DFT results

CsCd(NO₂)₃ (R3); r²SCAN+rVV10; magnetic moment: 0.00 μ_B/atom